Computed values

| compound | symmetry | case | functional | remark | result |
|---|---|---|---|---|---|
| MoO3 (molybdenum trioxide) | Pna21, no. 33 | S-on-O substitution, 4a site at (0.2, 0.29, 0.46) | r2SCAN with HSE06 band edges | further charges may be stable | E(3+/4+) - E_VBM 2.35 eV; E_CBM - E(3+/4+) 0.73 eV; E(1+/3+) - E_VBM 2.37 eV; E_CBM - E(1+/3+) 0.71 eV; E(0/1+) - E_VBM 2.42 eV; donor ionization energy (0/1+) 0.66 eV |
| M-fergusonite lutetium niobate | - | Nb-on-Lu antisite defect | hybrid DFT (HSE06) | - | E(1+/2+) - E_VBM 3.08 eV; E_CBM - E(1+/2+) 2.15 eV; E(0/1+) - E_VBM 4.15 eV; donor ionization energy (0/1+) 1.08 eV; acceptor ionization energy (1−/0) 4.99 eV; E_CBM - E(1−/0) 0.24 eV |
| ε-gallium selenide | - | F-on-Se substitution, on the 2g position, fractional coordinates 0, 0, 0.35 | hybrid DFT (HSE06) | - | E(0/1+) - E_VBM 0.85 eV; donor ionization energy (0/1+) 0.99 eV; acceptor ionization energy (1−/0) 0.91 eV; E_CBM - E(1−/0) 0.93 eV |
| LaTmO3 | Pnma, no. 62 | Zr-on-La substitution | hybrid DFT (HSE06) | 4f levels left out | E(0/1+) - E_VBM 4.98 eV; donor ionization energy (0/1+) 1.47 eV; E(3−/2−) - E_VBM 5.77 eV; E_CBM - E(3−/2−) 0.68 eV |
| alpha-GeTe | R3m | interstitial Mg | r2SCAN+rVV10 with HSE06 band edges | further charges may be stable | E(1+/2+) - E_VBM 0.72 eV; E_CBM - E(1+/2+) 0.00 eV; E(0/1+) - E_VBM 0.72 eV; donor ionization energy (0/1+) 0.00 eV |
| Ru2Ge3 | Pbcn, no. 60 | P-on-Ge substitution, 8d site (0.07, 0.22, 0.96) | hybrid DFT (HSE06) | - | E(0/1+) - E_VBM 0.87 eV; donor ionization energy (0/1+) 0.00 eV |
| CdZn2S3 | Cc, no. 9 | S-on-Cd antisite defect | DD-RSH-CAM | - | E(1+/2+) - E_VBM 0.34 eV; E_CBM - E(1+/2+) 3.13 eV; E(0/1+) - E_VBM 1.10 eV; donor ionization energy (0/1+) 2.37 eV; acceptor ionization energy (1−/0) 2.35 eV; E_CBM - E(1−/0) 1.11 eV |
| CdTe (cadmium telluride) | P6422, no. 181 | Te vacancy defect | hybrid DFT (HSE06) | further charges may be stable | E(1+/2+) - E_VBM 0.90 eV; E_CBM - E(1+/2+) 0.01 eV; E(0/1+) - E_VBM 0.92 eV; donor ionization energy (0/1+) 0.00 eV |